DFT results

crystal & space group & case & functional & remark & result & expt. \\
\hline
TiMo$_{3}$CN$_{3}$ & P3m1 & - & PET-MAD-S 1.6 (machine-learned potential) & - & volume 10 Å³ per atom & - \\
B2 NiAl & - & - & vdW-DF-cx & - & density of states within about 0.2 eV of the Fermi level 0.410 states/eV per atom; mean Fermi velocity 7.099 10⁵ m/s & - \\
Ni$_{4}$GeSi$_{3}$ & Pm & - & r2SCAN & - & density of states within about 0.2 eV of the Fermi level 0.240 states/eV per atom & - \\
SrSi$_{6}$N$_{8}$ & Imm2 & +3% shear strain between [001] and [100] & PET-OMat-S (machine-learned potential) & - & energy relative to the unstrained cell 4.192 meV/atom; shear stress 3.571 GPa & - \\
Ga$_{2}$PSb & R3m & -3% biaxial strain in the (0001) plane, other dimensions held & LDA & - & density of states within about 0.2 eV of the Fermi level 0.044 states/eV per atom; energy relative to the unstrained cell 23.73 meV/atom; mean in-plane stress, positive in tension -5.748 GPa & - \\
WMoTe$_{4}$ & - & two-dimensional structure, -2.4% biaxial strain in its plane & HSE06@PBE & - & ionization potential 4.8 eV & - \\
CsCl-type AuZn & - & +2% biaxial strain in the (001) plane & r2SCAN & - & lowest optical phonon at the zone centre (negative if imaginary) 127.5 cm⁻¹ & - \\
alpha-GaN & - & - & PBE & - & static permittivity 11 & static permittivity 8.9 (wurtzite, 298 K) \\
Hg$_{2}$SSe & P3m1 & - & Stillinger-Weber (force field) & - & energy relative to the Cm order 1.457 meV/atom & - \\
Al$_{5}$NP$_{3}$As & Cm & - & PBE & - & volume 19 Å³ per atom & - \\
AgPd6AuSn4 & C2/m & +1% biaxial strain in the (001) plane & PET-OMAD-S (machine-learned potential) & - & volume 17 Å³ per atom & - \\
ScBN$_{2}$ & P4/mmm & - & PBE & doubtful & density of states within about 0.2 eV of the Fermi level 0.173 states/eV per atom & - \\
W$_{3}$NbS$_{4}$Se$_{4}$ & P-6m2 & - & PBE+D3(BJ) & - & volume 19 Å³ per atom & - \\
IrPtSi$_{2}$ & Pmn2$_{1}$ & - & PET-OMat-S (machine-learned potential) & - & energy of formation -0.7 eV per atom & - \\
LiCrSSe & Cm & - & PET-OMat-S (machine-learned potential) & - & volume 17 Å³ per atom & - \\
AgFe$_{6}$VO$_{12}$ & P-1 & - & PBE+U & - & largest spin moment on one atom 4.280 μB & - \\
HgInO$_{2}$ & R-3m & - & PBEsol & - & volume 16 Å³ per atom & - \\
LiLaW$_{2}$S$_{8}$ & I-4 & - & RPBE & doubtful: it includes the strain energy of another functional's geometry & energy of formation -0.8 eV per atom & - \\
CrScF5 & Immm & - & RPBE & doubtful: it includes the strain energy of another functional's geometry & energy of formation -3.1 eV per atom & - \\
Ru6Rh7Co & P3m1 & +2% biaxial strain in the (0001) plane & PBEsol & - & net moment 0.1 μB per atom & - \\
Co2NiGe6 & P-3m1 & at 9 GPa & LDA & - & lattice constant a 3.871 Å; lattice constant c 9.408 Å; density 8.330 g/cm³; mean distance to the nearest neighbour 2.342 Å; shortest distance from Ni to its first shell of neighbours 2.373 Å; longest distance from Ni to its first shell of neighbours 2.403 Å & - \\
NiZnV$_{2}$O$_{7}$ & C2 & - & r2SCAN & - & net moment 0.2 μB per atom & - \\
Cu$_{2}$CdHfO$_{4}$ & C2/m & +3% biaxial strain in the (001) plane, other dimensions held & PBE & - & calculated band gap 0.9 eV & - \\
Nb$_{4}$AlN$_{5}$ & C2/m & - & PET-OMat-S (machine-learned potential) & without LO-TO splitting & top optical phonon 636 cm⁻¹ & - \\
Fe$_{3}$Al$_{3}$Se$_{4}$O$_{4}$ & R3m & on the lattice of Fe3Al3S4O4 & PBEsol & - & density of states within about 0.4 eV of the Fermi level 0.416 states/eV per atom; spin polarisation near the Fermi level -21.55 %; largest spin moment on one atom 2.537 μB & - \\
HfZr$_{3}$O$_{8}$ & P4/mmm & at 2.5 GPa & PBEsol & - & calculated band gap 3.4 eV & - \\
HgSiN$_{2}$ & P-6m2 & - & PBE+D3(BJ) & - & energy of formation 1.2 eV per atom & - \\
BaS & P6$_{3}$/mmc & +1.6% uniaxial strain along [1-100] & GW (G0W0 from PBEsol) & - & calculated smallest direct gap 3.702 eV & unstrained BaS (NaCl structure, Fm-3m): smallest direct gap 3.94 eV (2 K, at X) \\
K2AuAs & Cmcm & - & PBE & - & mean electron mass 0.28 electron masses & - \\
Ti$_{2}$Pt$_{2}$GeSi & P-4m2 & - & PBEsol & - & lowest optical phonon at the zone centre (negative if imaginary) 113.1 cm⁻¹ & - \\
Cd$_{7}$S$_{5}$Se$_{2}$ & R3m & - & MACE-MPA-0 (machine-learned potential) & - & lowest optical phonon at the zone centre (negative if imaginary) 19.46 cm⁻¹ & - \\
CuSn & P6$_{3}$/mmc & on the lattice of AuSn & PET-OMat-S (machine-learned potential) & - & bulk modulus 36 GPa & - \\